Li4CdN2 in C2/m by r²SCAN → minimum distance from Li to its nearest neighbors 2.019 Å, maximum first-shell bond length around lithium 2.479 Å